First-principles data

orthorhombic ReMoSe4 (Cmmm, No. 65) was studied in DFT-r2SCAN, where its density of states within about 0.2 eV of the Fermi level equals 0.616 states/eV per atom.